Calculated properties

With DFT (r2SCAN), we obtain for a F–Fe defect pair (F_i–Fe_Ga) in GaN (net spin 4 μB at charge 0 and 5 μB at charge -1) (remark: the same atoms are lower as another defect; such barriers missed their lab check, and real ones can be far lower) a classical thermal barrier for electron capture from the 1D configuration-coordinate model, starting charge state 0 of 0.20 eV, a Marcus-theory energy barrier to electron capture, initial charge 0 of 0.25 eV and a Marcus barrier for hole capture in charge state -1 of 0.06 eV.
Calculations on an O vacancy (V_O) in quartz-type GeO2 (net spin 1 μB at charge +1 and 0 μB at charge 0, in a metastable form at charge +1) with DFT (r2SCAN) (remark: one charge is never the lowest (negative U); such barriers missed their lab check, and real ones can be far lower) yield a classical thermal barrier for electron capture from the 1D configuration-coordinate model, starting charge state +1 of 0.65 eV.